DFT results

Cd5ZnP2As2 [Cmmm] by DFT (PBEsol) -> near-Fermi-level density of states (DOS, window half-width ≈ 0.4 eV) 0.091 states/eV per atom
ordered Sn0.3Si0.7 [I-4m2, #119] by DFT-LDA -> near-Fermi-level density of states (DOS, window half-width ≈ 0.4 eV) 0.135 states/eV per atom
ZrNbN2 [P-6m2] by DFT (PBEsol) -> near-Fermi-level density of states (DOS, window half-width ≈ 0.4 eV) 0.379 states/eV per atom
MoVSeTe3 [P3m1] by rev-vdW-DF2 (remark: doubtful: the average over energy may be far from the value at the Fermi level itself, and can even change the other way) -> near-Fermi-level density of states (DOS, window half-width ≈ 0.4 eV) 0.467 states/eV per atom
Si4C3Ge [P-43m, #215], Ga substituting for Si, 1 in 32 by DFT (PBEsol) -> near-Fermi-level density of states (DOS, window half-width ≈ 0.4 eV) 0.153 states/eV per atom
Ti4Nb3Al9 [P4/mmm], neutral Ti-on-Al antisite (next to 8 Al and 4 Ti), 32-atom cell by r2SCAN meta-GGA -> near-Fermi-level density of states (DOS, window half-width ≈ 0.4 eV) 0.588 states/eV per atom
MnSn2 [I4/mcm], Mo substituting for Mn, 25% Mo by LAK -> near-Fermi-level density of states (DOS, window half-width ≈ 0.4 eV) 0.511 states/eV per atom, spin polarization near EF -18.81 %, M_tot per cell 9.405 μB, largest atomic spin magnetic moment 3.682 μB
Ta3VW2N6 [Pmm2, #25], O substituting for N (next to 4 Ta and 2 W), 16.7% O by SCAN -> near-Fermi-level density of states (DOS, window half-width ≈ 0.4 eV) 0.457 states/eV per atom
ordered Hf0.5Ti0.5C [P4/mmm, #123] by DFT (PBEsol) -> near-Fermi-level density of states (DOS, window half-width ≈ 0.4 eV) 0.162 states/eV per atom
TaMoC2 [P-6m2], Nb substituting for Ta, 11.1% Nb by r2SCAN meta-GGA -> near-Fermi-level density of states (DOS, window half-width ≈ 0.4 eV) 0.506 states/eV per atom
LaPt4In [F-43m, #216], neutral Pt vacancy, 24-atom cell by DFT (PBEsol) -> near-Fermi-level density of states (DOS, window half-width ≈ 0.4 eV) 0.445 states/eV per atom
Hf2TiCN2 [P3m1], neutral Hf-on-Ti antisite (next to 6 N), 36-atom cell by r2SCAN meta-GGA -> near-Fermi-level density of states (DOS, window half-width ≈ 0.4 eV) 0.264 states/eV per atom
Hf3TiC2N2 [R3m, #160] by DFT (PBE) -> near-Fermi-level density of states (DOS, window half-width ≈ 0.4 eV) 0.255 states/eV per atom
Hf4CN3 [R-3m, #166], P substituting for N (site 1 of 2), 1 in 12 by DFT-LDA -> near-Fermi-level density of states (DOS, window half-width ≈ 0.4 eV) 0.247 states/eV per atom
LaY [P3m1, #156] by DFT (PBE) -> near-Fermi-level density of states (DOS, window half-width ≈ 0.4 eV) 1.572 states/eV per atom
ordered GaP0.5Sb0.5 [P3m1, #156] by r²SCAN+rVV10 -> near-Fermi-level density of states (DOS, window half-width ≈ 0.4 eV) 0.045 states/eV per atom